DFT results

| Crystal | Symmetry | Case | Method | Result |
|---|---|---|---|---|
| Ti2N | P42/mnm | F trapped at a vacancy of Ti, F next to 5 Ti and 2 N | r²SCAN | shortest F-Ti distance 2.08 Å; shortest F-N distance 2.49 Å; distance of F from the nearest ideal Ti site (a vacated one) 1.67 Å |
| TiSi | No. 62 | bound F–vacancy pair, with the vacancy on the Si site,, F coordinated by 3 Ti | r²SCAN | shortest F-Ti distance 1.96 Å; distance of F from the nearest ideal Si site (a vacated one) 0.87 Å |